Q: What does PBE+rVV10L give for V$_{2}$CuO$_{6}$ in No. 2?
A: The net spin moment is 0.1 μB per atom.

Q: What does AM05 give for WZrSi in No. 189 (remark: doubtful: it includes the strain energy of another functional's geometry)?
A: The enthalpy of formation is -0.6 eV atom⁻¹.